## ScInN in R3̄m
DFT (PBEsol) results
ΔEf: -0.98 eV per atom

## ordered LaZn₁.₅Hg₁.₅Si in C2
HSE06 hybrid DFT results
electronic DOS in a window of about ±0.4 eV centered on the Fermi energy: 0.216 states/eV per atom
E_mix (ref. LaZn₃Si and LaHg₃Si, both I4mm): -20.88 meV/atom

## ZnO in F-43m, -0.8% biaxial strain in the (110) plane
r2SCAN0 results
theoretical band-gap energy: 3.38 eV
measured: unstrained ZnO (zinc blende, F-43m): band gap 3.27 eV

## zircon-type LuVO₄
LMBJ results
theoretical band-gap energy: 4.05 eV
measured: band gap 3.8 eV (single crystal)